Calculated properties

Crystal  Case  Theory  Remark  Result
the gas-phase silylation MoBr4 + SiH2Cl2 → Mo(SiHCl2)Br3 + HBr  -  PBE0-D3(BJ)//ωB97X-D3(BJ) (ωB97X-V for some structures)  not checked against measurements  activation enthalpy at 298 K (from separated reactants, triplet path) 109.2 kJ/mol
metathesis reaction HfH3(CH3O) + AlH3 → HfH4 + AlH2(CH3O) in the gas phase  -  PW6B95-D3(BJ)//ωB97X-D3(BJ)  not checked against measurements; the saddle lies below the separated products  activation enthalpy at 298 K (from separated reactants, singlet path) -60.7 kJ/mol
the gas-phase abstraction SiH3N(CH3)2 + CF3 → SiH2N(CH3)2 + CHF3  -  PBE0-D3(BJ)//ωB97X-D3(BJ)  the same calculation in ωB97M-V missed its lab check on activation energies  activation enthalpy at 298 K (from separated reactants, doublet path) -0.5 kJ/mol
gas-phase conversion of Al(C2H5)3 to Al(C2H5)2(PH2) via protonolysis by PH3 with release of C2H6  -  PW6B95-D3(BJ)//ωB97X-D3(BJ)  the same calculation in ωB97M-V missed its lab check on activation energies  activation enthalpy at 298 K (from separated reactants, singlet path) 64.9 kJ/mol
gas-phase protolysis Ru(C2H5)Cp(CO)2 + CH3SH → Ru(CH3S)Cp(CO)2 + C2H6  -  r²SCAN-D4//ωB97X-D3(BJ)  the same calculation in ωB97M-V missed its lab check on activation energies  activation enthalpy at 298 K (from separated reactants, singlet path) 176.7 kJ/mol
gas-phase reaction Hf(MeCp)2(CH3)2 + Si(NH2)4 → Hf(MeCp)(CH3)2(NH2) + Si(NH2)3(cyclo[C(CH3)CHCHCHCH])  second reactant: a molecular model of an amino group; surface modeled: silicon nitride  ωB97M-V//ωB97X-D3(BJ)  not checked against measurements; another of the model's groups binds in the highest saddle, which may lie too low  activation enthalpy at 298 K (from separated reactants, singlet path) 174.2 kJ/mol
the gas-phase reaction MoOCl4 + Si(CH3)(OSiH3)3 → Mo(OSi(OSiH3)3)(CH3)Cl4  second reactant: a molecular model of a methyl; surface modeled: a low-k organosilicate  ωB97M-V//ωB97X-D3(BJ) (ωB97X-V for some structures)  not checked against measurements; a lower saddle may exist  activation enthalpy at 298 K (from separated reactants, singlet path) 205.3 kJ/mol
the gas-phase protolysis RhCl3 + CH3C(O)OH → Rh(CH3C(O)O)Cl2 + HCl  -  PBE0-D3(BJ)//ωB97X-D3(BJ)  the same calculation in ωB97M-V missed its lab check on activation energies; the saddle lies below the separated products; a ground state's spin is unsure  activation enthalpy at 298 K (from separated reactants, singlet path) -35.8 kJ/mol
gas-phase conversion of MoO(OH)3Cl to MoO(OH)4 via protonolysis by H2O with release of HCl  -  ωB97M-V//ωB97X-D3(BJ)  this method missed its lab check on activation energies; the saddle lies below the separated products  activation enthalpy at 298 K (from separated reactants, singlet path) 4.4 kJ/mol
gas-phase ligand exchange Ru(acac)2(CO)2 + SiH(CH3)3 → RuH(acac)(CO)2 + Si(CH3)3(OC(CH3)(CHC(CH3)(O)))  acac: acetylacetonate  PBE0-D3(BJ)//ωB97X-D3(BJ)  not checked against measurements; part of the path wasn't followed, so the barrier may be higher  activation enthalpy at 298 K (from separated reactants, singlet path) 69.5 kJ/mol
gas-phase conversion of SiH2I2 to SiHI2OC(CH3)(O) via protonolysis by CH3C(O)OH with release of H2  -  r²SCAN-D4//ωB97X-D3(BJ)  the same calculation in ωB97M-V missed its lab check on activation energies  activation enthalpy at 298 K (from separated reactants, singlet path) 50.0 kJ/mol